Crystal  Case  Theory  Remark  Result
the reaction NH3* → NH2* + H* on Al-terminated Ni2Al3(10-11)  -  rev-vdW-DF2  -  N-H distance in the transition state (breaking bond) 1.51 Å; magnitude of the transition state's imaginary frequency (rigid slab) 1269 cm-1; net Bader charge on the adsorbate in the transition state -0.87 e; zero-point correction to the forward barrier -0.22 eV
N₂H₄(ads) → NH₂NH(ads) + H(ads) on Ru(0001) at a CH₂CHCHCH₂ precoverage of 2.0 nm⁻²  surface cell area 1.02 nm²  rev-vdW-DF2  -  N-H distance in the transition state (breaking bond) 1.48 Å; magnitude of the transition state's imaginary frequency (rigid slab) 1226 cm-1; net Bader charge on the adsorbate in the transition state -0.22 e; zero-point correction to the forward barrier -0.26 eV
reaction NH₃* + F* → NH₂* + HF* on the Pt(111) surface  -  rev-vdW-DF2  -  N-H distance in the transition state (breaking bond) 1.83 Å; H-F distance in the transition state (forming bond) 0.96 Å; magnitude of the transition state's imaginary frequency (rigid slab) 151 cm-1; net Bader charge on the adsorbate in the transition state -0.27 e; zero-point correction to the forward barrier -0.09 eV
CH₂NH* → CH₂N* + H* step on a η2-CuAl(001) slab with Al/Cu termination, Miller indices referred to axes b < c < a  -  rev-vdW-DF2  -  N-H distance in the transition state (breaking bond) 1.58 Å; magnitude of the transition state's imaginary frequency (rigid slab) 1050 cm-1; net Bader charge on the adsorbate in the transition state -0.98 e; zero-point correction to the forward barrier -0.24 eV
*Hf(NH₂)F₃ → *Hf(NH)F₃ + *H on the Hf/N-terminated HfN(100) facet  -  rev-vdW-DF2  the barrier may be too low, as DFT didn't follow the whole path  N-H distance in the transition state (breaking bond) 1.36 Å; magnitude of the transition state's imaginary frequency (rigid slab) 1349 cm-1; net Bader charge on the adsorbate in the transition state -1.11 e; zero-point correction to the forward barrier -0.16 eV
the reaction NH2* + O* → NH* + OH* on Si-terminated HfSi(210) (axes b < c < a)  -  rev-vdW-DF2  -  N-H distance in the transition state (breaking bond) 1.36 Å; H-O distance in the transition state (forming bond) 1.18 Å; magnitude of the transition state's imaginary frequency (rigid slab) 1123 cm-1; net Bader charge on the adsorbate in the transition state -2.19 e; zero-point correction to the forward barrier -0.14 eV
H transfer to the surface (NH₃* → NH₂* + H*) on the Si-terminated NbSi₂(10-12) slab with a preadsorbed N layer of 5.9 atoms nm⁻²  surface cell area 1.53 nm²  rev-vdW-DF2  the layer has a lower arrangement that the search missed; the surface itself rearranges; counts from the reactant's rearranged layer; the top may be too high, as its layer is in a higher form than the reactant's  N-H distance in the transition state (breaking bond) 1.48 Å; magnitude of the transition state's imaginary frequency (rigid slab) 1342 cm-1; net Bader charge on the adsorbate in the transition state -0.54 e; zero-point correction to the forward barrier -0.20 eV
NH* + O* → OH* + N* on NiAl (100), Al-terminated surface  -  rev-vdW-DF2  -  N-H distance in the transition state (breaking bond) 1.75 Å; H-O distance in the transition state (forming bond) 1.01 Å; magnitude of the transition state's imaginary frequency (rigid slab) 116 cm-1; net Bader charge on the adsorbate in the transition state -2.95 e; zero-point correction to the forward barrier -0.02 eV